1. Zr3W3Sb4Te10 in R3m, (10-10) surface: r2SCAN+rVV10 (remark: may be polar) surface energy γ 0.9 J/m^2
2. B2HfO5 in P31: r2SCAN volumetric mass density 6.93 g/cc, energy above the convex hull of competing phases 83 meV atom⁻¹, cohesive energy per atom 7.06 eV per atom